First-principles data

Compound	Symmetry	Functional	VB1–VB2 splitting at the VBM [eV]
Al(SeO4)F	C2/c	a calculation of effective masses (r²SCAN on HSE06's structure, without spin-orbit coupling)	0.35
Bi₂Ti₂O₇	Fd3̄m	a calculation of effective masses (r²SCAN on HSE06's structure, without spin-orbit coupling)	0.00
MgBr₂	P4₂/mnm	a calculation of effective masses (r²SCAN on HSE06's structure, without spin-orbit coupling)	0.35